r2SCAN run on Ru at the Σ5 (310)[001] symmetric tilt grain boundary in fcc Cu, substituting for Cu, 2.47 solute atoms per nm² finished: nearest-neighbor Ru-Cu distance (shortest) = 2.62 Å, Bader partial charge on the Ru solute = -0.04 e, dilation normal to the GB plane relative to the clean GB = 0.02 Å